| Crystal | Space group | System | Method | Result |
|---|---|---|---|---|
| cubic PuRb$_{2}$Cl$_{6}$ | Fm-3m | - | HSEsol | calculated bandgap energy 3.18 eV |
| trigonal Zn$_{2}$FeHf | P3m1 | - | r2SCAN meta-GGA | volume 15.1 Å3/atom |
| monoclinic WNbO$_{4}$ | P2$_{1}$ | - | HSE06 hybrid DFT | calculated direct gap E$_{g}$^dir 1.01 eV |
| orthorhombic Ru$_{2}$FeMn | Ama2 | - | r2SCAN meta-GGA | G 104 GPa; E 264 GPa |
| monoclinic Co$_{4}$BaF$_{12}$ | C2/m | - | r²SCAN+U | G 40 GPa; E 103 GPa |
| orthorhombic copper metastannate (CuSnO$_{3}$) | Ibca | double counting: following, bands: r2scan, kelvin: 600 | r²SCAN+DMFT at 600 K | magnetic-ion contribution to the states at the poorer edge of the DMFT gap (0 if there is no gap or a wide band sets it) 0.00 % |
| orthorhombic CrVBC | Cmcm | - | r2SCAN meta-GGA | crystal density 6.05 g/cm³; E$_{hull}$ (compound itself excluded from the hull) -6 meV per atom; cohesive energy per atom 6.02 eV atom⁻¹; electronic density of states at the Fermi level N(E$_{F}$) 0.47 per eV per atom |
| cubic CoMoMg | F-43m | - | r2SCAN meta-GGA | E$_{form}$ 0.59 eV atom⁻¹ |